Compound & Symmetry & Case & Theory & Calculated minimum vertical band gap [eV] \\
\hline
rhombohedral Cd2SeTe & R3m, rhombohedral & -1% strain applied along the [0001] axis & HSE06 & 1.073 \\